{"compound": "TaIr0.75Co2.25", "space_group": "#221", "system": "random solid solution", "method": "r2SCAN", "formation energy per atom [eV atom⁻¹]": -0.23}
{"compound": "Sr2CaI6", "space_group": "C2/m", "method": "r²SCAN+rVV10", "formation energy per atom [eV atom⁻¹]": -1.90}
{"compound": "Pd1−xAgx (x = 0.254)", "space_group": "#225", "system": "random solid solution", "method": "r2SCAN", "formation energy per atom [eV atom⁻¹]": -0.03}
{"compound": "CaxMg1−xO (x = 0.492)", "space_group": "#225", "system": "random solid solution", "method": "r2SCAN", "formation energy per atom [eV atom⁻¹]": -2.99}